When Cu diffusing by the vacancy mechanism in MoSi2 (I4/mmm) (substitutional on the Mo site, paired with a Mo vacancy, chemical potentials limited by the elemental phases or spontaneous vacancy formation, competing compounds neglected) is calculated with PBEsol on r2SCAN geometries (remark: the same calculation in r2SCAN missed its lab check; may not be converged with the cell's size; an upper bound; diffusion in real samples may be far faster), the activation energy of diffusion with equilibrium vacancies, Mo-rich is 9.83 eV and the activation energy of diffusion with equilibrium vacancies, Si-rich is 8.02 eV.
We ran RPBE//rev-vdW-DF2 on the reaction SiH3Cl* → SiH3* + Cl* on Si-terminated NiSi2(111) precovered with 3.3 (EtCp) per nm² (slab area 1.54 × 10⁻¹⁴ cm² per cell) (remark: the layer has a lower arrangement that the search missed; the barrier may be too high, as the path starts above the reactants' lowest state; the surface itself rearranges; the search may have missed a lower arrangement of the layer; the clean surface's cell may differ in width) and found that its TS energy shift, covered minus clean surface, gas-referenced is 1.13 eV.
We ran transition-state theory on optB88-vdW//r2SCAN+rVV10 on the reaction N-H* + Ru(tmm)(CO)3 → N-Ru(CO)3(tmm·H)* (Ru(tmm)(CO)3 = tricarbonyl(trimethylenemethane)ruthenium) at a full inhibitor layer of acetylacetone (enol) (bound by Hacac + NH2* → C5H7O2* + NH3; 3.4 per nm²), less one molecule per cell, on amorphous Si3N4 with 4.3 NH2 and 4.3 NH per nm² (1.16 nm² cell, gas at 10 Pa) (remark: not checked against measurements; its edge-sharing tetrahedra may be unusually reactive; one patch of a glass that a learned potential made; other bonds change too; the product can fall back, so it assumes a further step that takes 1 s; the slab has a lower form; with estimated vibrations) and found that its log10(net TOF / s⁻¹) at 150 °C, without competing reactions is -23.3, its log10(net TOF / s⁻¹) at 250 °C, without competing reactions is -19.8 and its log10(net TOF / s⁻¹) at 350 °C, without competing reactions is -18.7.
We ran harmonic transition-state theory on rev-vdW-DF2 on CH3CNCH3* dissociation to CH3NCCH2* + H* on the Al3Sc(111) surface exposing both Al and Sc (remark: this method missed its lab check on barriers) and found that its log10 of the rate constant of the forward reaction in s⁻¹ at 200 °C is 5.3, its log10 of the rate constant of the forward reaction in s⁻¹ at 300 °C is 6.6, its log10 of the rate constant of the forward reaction in s⁻¹ at 400 °C is 7.5 and its log10 of the reverse rate coefficient in s⁻¹ per surface site at 300 °C, for unit coverages of the reacting species is 6.0.
We ran ωB97M-V with measured sublimation enthalpies on the reaction Ru(dmbd)(CO)3(g) + 5/4 CH3OH(g) → Ru(s) + 5/4 dmbd(g) + 3/2 CO2(g) + 5/4 HCHO(g) (dmbd: 2,3-dimethylbutadiene) (remark: this method missed its lab check) and found that its ΔH(298 K) of reaction is 0.02 eV.
When the gas-phase dissociative electron attachment e⁻ + LiCp → Li⁻ + Cp is calculated with B2GP-PLYP-D3(BJ)//ωB97X-D3(BJ) (remark: not checked against measurements), the thermodynamic threshold (T = 0 K) is 3.22 eV.
When polar orthorhombic (Pca21) HfO2 with Al on 6.25% of the cation sites, compensating vacancies on 1.56% of the O sites and uncompensated vacancies on 1.56% of the O sites (stress-free, one quasi-random Hf30Al2O62 cell) is calculated with DFT (PBEsol) (remark: not checked against measurements), the lattice parameter a is 5.209 Å, the b is 4.992 Å and the c is 5.019 Å.
When zinc blende Ga0.75Sc0.25N with Al on 50% of the cation sites (stress-free, one quasi-random Al24Sc12Ga12N48 cell) is calculated with r2SCAN+rVV10 (remark: not checked against measurements), the relative energy with respect to the wurtzite phase is 76.2 meV per formula unit.
When an ordered monolayer of the thiol C12H10S (R-SH → RS* + H*, R = biphenyl-4-yl, H* on a surface anion) on bare monoclinic ZrO2(-111) substrate is calculated with BEEF-vdW on rev-vdW-DF2 geometries (remark: not checked against measurements; a small difference, which magnifies errors; at one density or more, protons moved, so the layer isn't quite the equation's product), the reaction energy ΔE_r per molecule inserted into the monolayer (from 2.25 to 4.51 molecules/nm², negative if downhill) is -0.4 eV.
When adsorbed PH2 on Al-terminated RuAl(100) is calculated with rev-vdW-DF2 (remark: this method missed its lab check), the reaction energy of formation from gaseous PH3 and gaseous H2 is -1.02 eV.
We ran r2SCAN+rVV10 on the removal of one surface atom as H2O(g) on hydroxylated monoclinic HfO2 (001) surface with 7.6 bridging OH/nm², after uptake of 5.7 HF/nm² (periodic surface cell, 1.05 nm² in area) (remark: not checked against measurements; a rebuilt layer, which a real surface needn't reach; an upper bound) and found that its ΔE_removal at the most favorable site found, with any ligands drawn from the surface is 1.12 eV.
We ran r2SCAN on r2SCAN+rVV10 geometries on intact adsorbed GaCl3 on pristine Ir(111) (at a coverage of 0.98/nm²) (remark: at best metastable, as a reacted form is lower) and found that its work function of the adsorbate-covered surface is 6.00 eV.
We ran rev-vdW-DF2 on the reaction cyclo[CH(SiCl)CHCHCHCH]* → cyclo[CH(Si)CHCHCHCH]* + Cl* on Si-terminated ZrSi2(021) (axes c < a < b) (remark: not checked against measurements) and found that its ΔE_rxn (species adsorbed separately) is -0.80 eV.
When an In atom (bonded to 6 O at 2.11 to 2.46 Å) in amorphous In-Ga-Zn oxide (In:Ga:Zn = 2:1:1) (defect-free, quenched sample 6) is calculated with LAK on r2SCAN geometries (remark: such values missed their lab check, which had only other elements; a learned potential made the glass), the ¹¹⁵In quadrupole coupling C_Q (eQV_zz/h) is 220 MHz.
When scission of surface-bound CHCHCHCHCH into surface-bound CHCHCHCH and CH on the N/Ti termination of TiN(100) is calculated with harmonic transition-state theory on optB88-vdW//rev-vdW-DF2 (remark: the same calculation in rev-vdW-DF2 missed its lab check on barriers), the log10 of the rate constant of the forward reaction in s⁻¹ at 200 °C is -3.7, the log10 of the rate constant of the forward reaction in s⁻¹ at 300 °C is -0.8, the log10 of the rate constant of the forward reaction in s⁻¹ at 400 °C is 1.3 and the log10 of the reverse rate coefficient in s⁻¹ per surface site at 300 °C, for unit coverages of the reacting species is 8.3.
We ran r2SCAN+rVV10 on the reaction O-SiCl3* + H → O-SiCl2* + HCl (ligand's removal by a hydrogen atom; following O-H* + SiCl4 → O-SiCl3* + HCl; the grafted Si is bonded to one O of the surface) on α-cristobalite SiO2(101) with 4.9 single silanols per nm² (1.63 nm² cell) (remark: not checked against measurements) and found that its activation energy from the adsorbed state is 0.58 eV, its transition-state energy relative to the separated reactants is 0.49 eV, its reverse activation barrier measured from the adsorbed final state is 0.57 eV and its maximum uphill energy along the full pathway through desorption, from any state to any later one is 0.58 eV.
We ran DFT (r2SCAN) on V_O + 2 F near the amorphous SiO2/amorphous InGaZnO4 interface, model 2 (d_int = 1.7 Å (in a-SiO2, from interface #1)) (remark: one site in one model; shallow levels aren't counted) and found that its charge state stable throughout the band gap of amorphous InGaZnO4 is 0.00 e.
When O diffusion along the Σ9 (114)[1-10] symmetric tilt grain boundary in bcc Mo is calculated with DFT (PBEsol) (remark: the same calculation in r2SCAN missed its lab check), the barrier to interstitial diffusion of O along [1-10] is 0.85 eV and the barrier to interstitial diffusion of O along [22-1] is 2.44 eV.
When Br on As's site in zinc-blende GaAs (F-43m) is calculated with r2SCAN with HSE06 band edges (remark: not converged with the cell's size; spin-orbit coupling matters here, and is left out; a charge may not be stable), the (2+/1+) CTL above the VBM is 1.21 eV, the (2+/1+) CTL below the CBM is 0.15 eV, the (1+/0) CTL above the VBM is 1.34 eV and the donor ionization energy (1+/0) is 0.02 eV.
We ran LAK on r2SCAN geometries on an O atom (bonded to 2 Ga and 1 Zn; 3.48 Å from the defect) at an O vacancy holding two H (charge 0; as two H on metals; the missing O was bonded to 2 Ga and 1 Zn; nearest metals Ga at 1.7 Å, Zn at 2.0 Å, Ga at 2.0 Å, Ga at 3.1 Å and In at 3.4 Å) in amorphous In-Ga-Zn oxide (In:Ga:Zn = 1:3:2) (remark: such values missed their lab check; a learned potential made the glass) and found that its NQCC C_Q for ¹⁷O is 5.40 MHz.
We ran HSE06 on r2SCAN+rVV10 geometries on monoclinic (P21/c) Hf0.5Zr0.5O2 with La on 6.25% of the cation sites and compensating vacancies on 1.56% of the O sites (clamped to the polar phase's (001) plane at +2% biaxial strain, in its own lowest orientation, one quasi-random Hf15Zr15La2O63 cell) (remark: not checked against measurements) and found that its calculated band gap E_g (counting any defect levels) is 4.99 eV.
When Vac_Al in theta-Al2O3 (C2/m) (charge +2, spin 3/2, on the Al site with 4 O at a mean 1.77 Å, about C1 symmetry, nucleus: O with 2 Al at 1.90 Å, with the most spin) is calculated with r2SCAN on HSE06 geometries (remark: a lower, rearranged state exists; the state is in doubt; the ground state is unsure), the ¹⁷O quadrupolar coupling constant C_Q is -15.1 MHz and the net spin within the atom's Voronoi cell is 0.883 electrons.
When the reaction Al* + F* + HCl(g) → AlCl* + HF(g) at the added Al atom (originally bonded to 5 F) on α-AlF3(01-12) with a single AlF3 ad-unit (periodic surface cell, 1.92 nm² in area) is calculated with r2SCAN+rVV10 (remark: not checked against measurements), the reaction energy of the ligand's uptake is 0.32 eV.
When In on Si's site next to a vacancy of Si in diamond cubic Si (Fd-3m) (net spin 1 μB at charge 0 and 2 μB at charge -1) is calculated with HISS (remark: it has rearranged away from the named sites; the spin is unsure; such values missed their lab check), the relaxation energy in charge state 0, from the equilibrium geometry of charge state -1 is 0.05 eV, the Huang–Rhys S of the final charge state 0 after a vertical transition at the geometry of charge state -1 is 5.6, the effective harmonic phonon energy of the q = 0 potential energy curve in the 0/-1 configuration coordinate diagram is 9 meV, the relaxation energy in charge state -1, from the equilibrium geometry of charge state 0 is 0.05 eV, the Huang–Rhys S of the final charge state -1 after a vertical transition at the geometry of charge state 0 is 4.4 and the effective harmonic phonon energy of the q = -1 potential energy curve in the 0/-1 configuration coordinate diagram is 11 meV.